Calculated properties

Within hybrid DFT (HSE06), PdIrSi (space group P4/nmm) is found to have a theoretical E_gap of 0.00 eV.